{"compound": "Ti5TaSb2", "space_group": "P-4m2", "system": "-2% uniaxial strain along [001]", "method": "r2SCAN meta-GGA", "remark": "doubtful: the average over energy may be far from the value at the Fermi level itself, and can even change the other way", "density of states within about 0.2 eV of the Fermi level [states/eV per atom]": 1.459}
{"compound": "TiCuAl2", "space_group": "P4/mmm", "method": "M06-SX", "density of states within about 0.2 eV of the Fermi level [states/eV per atom]": 0.261, "mean Fermi velocity [10⁵ m/s]": 7.422}
{"compound": "Ta2GaC", "space_group": "R-3m", "method": "vdW-DF3-opt1", "density of states within about 0.2 eV of the Fermi level [states/eV per atom]": 0.442, "mean Fermi velocity [10⁵ m/s]": 5.173}
{"compound": "Fe7RhNi2", "space_group": "P3m1", "method": "DFT-LDA", "remark": "doubtful", "density of states within about 0.2 eV of the Fermi level [states/eV per atom]": 1.364, "spin polarisation near the Fermi level [%]": -6.79, "largest spin moment on one atom [μB]": 2.205}